Computed values

Crystal & Symmetry & Case & Method & Remark & Result \\
\hline
tetragonal Cs$_{2}$PtF$_{4}$Cl$_{2}$ & I4/mmm & (100)-oriented surface, 10.4 Å thick & HSE12 & - & ionization potential 8.13 eV \\
YScGa2O6 & P-3 & - & SCAN & doubtful: it includes the strain energy of another functional's geometry & heat of formation -3.04 eV/atom \\
tetragonal ZrPd$_{2}$Al$_{5}$ & I4/mmm & - & DFT (PBEsol) & - & heat of formation -0.73 eV/atom \\
orthorhombic K$_{2}$PdF$_{3}$Cl & Amm2 & neutral Cl$_{\mathrm{Pd}}$, cell size N$_{atoms}$ = 28 & r2SCAN meta-GGA & - & total spin magnetic moment of the cell 1 Bohr magnetons; largest on-site spin moment 0.176 Bohr magnetons \\
rhombohedral ordered Mg$_{0.4}$Zn$_{0.6}$S$_{0.6}$Te$_{0.4}$ & R3m & (11$\bar{2}$0)-oriented surface, 6.1 Å thick & r2SCAN meta-GGA & - & calculated electronic band gap 2.78 eV \\
rock-salt neptunium monophosphide & - & Hf$_{\mathrm{Np}}$, substituted fraction x = 1/16 & DFT (PBEsol) & - & energy of substitution -1.63 eV \\
orthorhombic ordered Ge$_{0.5}$Si$_{0.5}$O$_{2}$ & Pmmm & - & DFT (PBEsol) & - & conduction-band effective mass 0.34 mₑ \\
trigonal Ti$_{3}$Cu$_{4}$Al$_{2}$ & P$\bar{3}$m1 & - & SevenNet-l3i5 (machine-learned potential) & - & K$_{0}$ 130 GPa \\
tetragonal ScV$_{2}$Ga$_{4}$ & I4/mmm & (101)-oriented surface, 8.0 Å thick & WC & - & DOS near E$_{F}$ (about ±0.2 eV) 0.980 states/eV per atom \\
monoclinic NaLiMnI$_{2}$Br$_{2}$ & C2 & - & r2SCAN meta-GGA & - & calculated electronic band gap 3.28 eV \\
monoclinic Ba$_{2}$CaUO$_{6}$ & P2$_{1}$/c & - & HSEsol & - & calculated direct gap E$_{g}$,dir 4.223 eV \\
trigonal Zr$_{2}$TiNb$_{3}$N$_{6}$ & P3m1 & - & r2SCAN meta-GGA & - & lattice parameter a 3.032 Å; lattice parameter c 16.45 Å \\
monoclinic Ga$_{6}$PSb$_{5}$ & Pm & neutral V$_{\mathrm{Sb}}$ (site 1 of 5), supercell size: 24 atoms, reference: pure elements & DFT (PBEsol) & - & formation enthalpy 2.55 eV \\
Rh3Zn & I4/mmm & Hg substituting for Zn, 1 in 8 & HSE06 hybrid DFT & - & DOS near E$_{F}$ (about ±0.4 eV) 0.545 states/eV per atom \\
cubic IrNiSi & F$\bar{4}$3m & - & HSE06 hybrid DFT & - & DOS near E$_{F}$ (about ±0.4 eV) 0.306 states/eV per atom \\
tetragonal Ca$_{2}$Cu$_{4}$PtGe$_{3}$ & P$\bar{4}$m2 & neutral V$_{\mathrm{Ge}}$ (4-fold site), supercell size: 30 atoms, reference: pure elements & PET-OMAD-S (machine-learned potential) & - & formation enthalpy 1.79 eV \\
rock-salt strontium polonide & - & - & DFT (PBEsol) & - & K$_{0}$ 32 GPa \\
SnGe3O8 & Pmmm & Bi substituting for Ge (site 3 of 3), 1 in 9 & HSE06 hybrid DFT & - & calculated maximum gap around the Fermi energy 1.620 eV; calculated energy gap between occupied and unoccupied states 0.000 eV \\
BaZn2SiGeO7 & P21/m & - & r2SCAN meta-GGA & - & average distance d$_{avg}$ from Si to the 4 nearest atoms 1.635 Å; average distance d$_{avg}$ from Ge to the 4 nearest atoms 1.762 Å \\
ordered SnS$_{1.5}$Te$_{0.5}$ & - & nanosheet & HSE06 hybrid DFT & - & calculated maximum gap around the Fermi energy 0.534 eV; calculated energy gap between occupied and unoccupied states 0.534 eV \\
π-phase Mg$_{3}$FeAl$_{9}$Si$_{5}$ & - & Cu$_{\mathrm{Al}}$ (3-fold site), substituted fraction x = 1/18 & vdW-DF3-opt1 & doubtful: it includes the strain energy of another functional's geometry & energy of substitution 0.25 eV \\
triclinic Ti$_{2}$Sn$_{3}$SSe$_{9}$ & P1 & - & HSE12 & - & DOS near E$_{F}$ (about ±0.4 eV) 0.138 states/eV per atom \\
Fe2Pt2PdNi2 & C2/m & (100) surface, 8.1 Å film & MACE-MPA-0 (machine-learned potential) & - & surface formation energy 2.24 J/m^2 \\
NbPdCu4 & F-43m & neutral Nb vacancy, 24-atom cell & HSEsol & - & DOS near E$_{F}$ (about ±0.4 eV) 0.316 states/eV per atom \\
2H-tungsten disulfide & - & La$_{\mathrm{W}}$, substituted fraction x = 1/8 & MACE-MPA-0+D3(BJ) (machine-learned potential) & - & energy of substitution 1.76 eV \\
L12 scandium trialuminide & Pm$\bar{3}$m & neutral V$_{\mathrm{Al}}$, Sc-rich limit, 32-atom supercell & rev-vdW-DF2 & doubtful: it includes the strain energy of another functional's geometry & formation enthalpy 0.83 eV \\
tetragonal LaScP & I4/mmm & - & optB88-vdW & - & DOS near E$_{F}$ (about ±0.4 eV) 1.186 states/eV per atom \\
tetragonal Ca$_{2}$Rh & I4/mcm & - & r2SCAN meta-GGA & - & heat of formation -0.33 eV/atom \\
rhombohedral Nb$_{2}$Mo$_{3}$ & R$\bar{3}$m & (0001)-oriented surface, 9.2 Å thick & r2SCAN meta-GGA & - & DOS near E$_{F}$ (about ±0.2 eV) 0.966 states/eV per atom \\
ZrTi3O8 & P-4m2 & neutral Ti vacancy (site 2 of 2), 48-atom cell & DFT (PBEsol) & - & total spin magnetic moment of the cell 3.962 Bohr magnetons; largest on-site spin moment 0.646 Bohr magnetons \\
monoclinic FrCdI$_{3}$ & C2/m & (001)-oriented surface, 18.2 Å thick & HSE03 & - & calculated electronic band gap 3.81 eV \\
PtNi3Al4 & I4/mmm & neutral Al-on-Pt antisite, 32-atom cell & r2SCAN meta-GGA & - & DOS near E$_{F}$ (about ±0.4 eV) 0.371 states/eV per atom \\